| Compound | Space group | System | Method | Remark | Result |
|---|---|---|---|---|---|
| CsIF | No. 139 | (101) slab, film thickness 8.5 Å | r2SCAN+D3(BJ) | - | IP 4.64 eV |
| MnCa2I6 | No. 148 | ultrathin sheet, 1 ML | BEEF-vdW | doubtful: it includes the strain energy of another functional's geometry | E_form -1.44 eV per atom |
| AlAu | No. 129 | (001) slab, film thickness 5.3 Å | HSE06 | doubtful | WF 4.43 eV |
| α-diarsenic tritelluride | - | point defect Lu_{Te} (site 3 of 3), substitution level 1/18 | r2SCAN+D3(BJ) | - | average of the 3 shortest interatomic distances from the doping site 3.003 Å; ΔV_atom/V_atom -1.598 % |
| Al3AgNi | No. 160 | (11-20) slab, film thickness 7.1 Å | HSE06 | - | theoretical energy band gap 0.00 eV |
| HfCoGe | P-62m | - | SevenNet-l3i5 (machine-learned potential) | - | mean atomic volume 15.2 A^3/atom |
| Al5Pd4Mn | No. 123 | (101) slab, film thickness 11.8 Å | PBEsol+DMFT | - | maximum long-time d-shell magnetic moment in the paramagnetic phase 2.889 μ_B; max. instantaneous d moment 3.175 μ_B |
| Bi2Sb2S3Te3 | - | point defect Pb_{Bi} in a sheet, substitution level 1/4 | HSE06 | doubtful | IP 5.47 eV |
| FeNa2Br4 | No. 65 | point defect Te_{Br} (4-fold site), substitution level 1/16 | LDA | - | total spin magnetic moment of the cell 17 μ_B; largest local magnetic moment (spin contribution) 3.659 μ_B |
| YB2C2 | No. 140 | - | optB88-vdW | - | density of states within about 0.4 eV of the Fermi energy 0.176 states/eV per atom |
| SnCuAuAg | No. 11 | (010) slab, film thickness 9.0 Å | HSE06 | - | theoretical energy band gap 0.00 eV |
| SnAgBa | No. 129 | - | SevenNet-l3i5 (machine-learned potential) | - | G_H 10.65 GPa; Hill Young's modulus E_H 28.50 GPa; elastic constant C11 47.24 GPa; elastic constant C12 12.33 GPa; elastic constant C13 24.29 GPa; elastic constant C33 52.14 GPa |